Relaxed structures from a DFT study of the gas-phase protolysis HfH2F2 + H2 → HfH3F + HF

They can include metastable forms and fragments. Learned potentials proposed many of the starting structures.

The products' complex (2 F, 4 H and 1 Hf atoms, singlet), relaxed in ωB97X-D3(BJ):
7
pbc="F F F"
Hf 0.364 -0.049 -0.582
F 1.147 -0.169 1.167
F -1.404 0.192 1.204
H -0.31 1.631 -0.989
H 1.796 -0.247 -1.745
H -0.752 -1.467 -1.007
H -0.841 0.109 1.951
